DFT results

According to HSE06, a neutral copper-on-tin antisite defect in Sr2Cu4SnGe3 (P-4m2) (40-atom supercell, elemental reference states) (remark: doubtful: it includes the strain energy of another functional's geometry) has a defect formation energy of 0.48 eV.
According to HSE06, the (100) face of ScZrS (P4/nmm) (9.0 Å thin film) has a calculated band gap of 0.00 eV.
At the PET-OMAD-S (machine-learned potential) level, AgSnBi (I4mm) shows a volume of 24.2 Å³ per atom.
According to PBEsol, a (010)-oriented film of Bi2InSbTe6 (approximately 10 Å thick, indexed in the ordered unit cell, with Ga on the outermost Sb sites) has a work function of 4.24 eV.
At the HSE06 level, the (11-20) face of MgBiO3 (R-3) (11.1 Å thin film) shows a mean distance to the nearest neighbour of 2.009 Å, a distance between the film's outermost nuclei of 9.921 Å and a shortest distance between two atoms of 1.942 Å.
At the PET-OMat-S+D3(BJ) (machine-learned potential) level, antimony replacing ruthenium in RuAl2 (I4/mmm) (1-in-9 replacement) shows a substitution energy of 5.46 eV.
At the r²SCAN level, the (10-10) face of YCuIn (P-62m) (6.4 Å thin film) shows a work function of 3.22 eV.
At the PBEsol level, Mg2Zn6SeSTe6 (Cm) shows an energy of formation of -0.61 eV per atom.
According to PBEsol, CaRhBi (Pnma) has a volume of 22.5 Å³ per atom.
At the HSE06 level, ordered Sr0.75Ca0.25S (P4/mmm) shows a volume of 26.5 Å³ per atom.
At the LDA level, the (11-20) face of Ni2AgCuIn2 (P3m1) (4.3 Å thin film) shows a work function of 4.36 eV.
According to PBEsol, Ca3FeO4 (Pm-3m) has a calculated band gap of 0.00 eV.
According to PBEsol, GdRhSi (Pnma) has an energy of formation of -1.06 eV per atom.
According to r²SCAN, silicon replacing arsenic (site 1 of 4) in ordered Ga0.875Al0.125As (Cmm2) (1-in-16 replacement) has a lattice constant a of 7.981 Å, a lattice constant b of 16.04 Å, a lattice constant c of 5.676 Å, a mean distance from the doped site to its 4 nearest neighbours of 2.387 Å and a change in volume per atom of -0.221 %.
According to PBEsol, Sc2SbSe (R-3m) has a lattice constant a of 3.942 Å, a lattice constant c of 19.58 Å, a density of 5.497 g/cm³, a mean distance to the nearest neighbour of 2.769 Å and a shortest distance between two atoms of 2.735 Å.
According to LDA, magnesium replacing silicon in Ta2Si (ditantalum silicide) (I4/mcm) (Mg doping level: 12.5%) has a density of states within about 0.4 eV of the Fermi level of 0.628 states/eV per atom.
According to HSE06, a neutral cadmium self-interstitial in CdO (cadmium monoxide) (Pmmn) (24-atom host supercell) has a calculated widest gap near the Fermi level of 0.449 eV and a calculated gap between filled and empty levels of 0.000 eV. As measured, undoped CdO (Fm-3m) has an optical gap of 2.5 eV.
At the r²SCAN level, Ru2SbAsS2 (P21) shows an energy of formation of -0.55 eV per atom.
According to PET-OMat-S (machine-learned potential), Co3Pd3Ni (R3m) has an energy of formation of 0.07 eV per atom.
At the HSE06 level, the (0001) face of Zr6Ti12O (R-3m) (9.6 Å thin film) shows a work function of 4.51 eV.
According to PBEsol, the (010) face of GaAlS2Se (Cm) (5.6 Å thin film) (remark: doubtful: the cells may differ in a second way, such as a distortion that only some of them made, so their differences needn't come from the stated change) has an electron affinity of 4.16 eV.
At the HSE06 level, the (10-10) surface of NbMn2 (P63/mmc) (8.2 Å film) (remark: doubtful: it includes the strain energy of another functional's geometry) shows a surface energy of 3.19 J/m².
According to HSE06, the (100) surface of NaBTiO4 (I-4) (4.9 Å film) has a surface energy of 0.50 J/m².
At the HSEsol level, the (10-10) face of Ti3W3Al2 (R32) (6.1 Å thin film) shows a work function of 4.06 eV.
According to PBEsol, zinc replacing indium in Na5InS4 (P21/m) (1-in-4 replacement) (remark: doubtful: the moment doesn't fit the electron count, so bands are partly filled on this k-mesh) has a net spin moment of the cell of 0.750 μB and a largest spin moment on one atom of 0.163 μB.
According to HSE06, a neutral indium vacancy defect (site 2 of 2) in In2Al3BAs6 (Cm) (36-atom host supercell) has a calculated widest gap near the Fermi level of 0.690 eV and a calculated gap between filled and empty levels of 0.000 eV.
At the rev-vdW-DF2 level, a sheet of SnGeS3 (P21/c) (2 layers) shows a hole mass (harmonic mean over directions) of 0.686 m_e.
According to LDA, the (110) face of Ru3Pt5 (P4/mmm) (5.8 Å thin film) has a work function of 5.53 eV.
At the PBEsol level, a (001)-oriented film of Y5Ir2 (thickness ~7 Å, Ru replacing the outermost Ir atoms) shows a density of states within about 0.2 eV of the Fermi level of 0.932 states/eV per atom.
According to MS2, a neutral ruthenium vacancy defect in Ta2W2Ru (I4/mmm) (25-atom supercell, elemental reference states) (remark: doubtful: it includes the strain energy of another functional's geometry) has a defect formation energy of 2.57 eV.
At the PET-MAD-S 1.6 (machine-learned potential) level, a neutral molybdenum-on-scandium antisite defect in Sc2MoAl3 (R-3m) (24-atom supercell, elemental reference states) shows a defect formation energy of 1.51 eV.
At the rVV10 level, Rh2Ni2AsP (P4mm) shows a density of states within about 0.4 eV of the Fermi level of 0.289 states/eV per atom.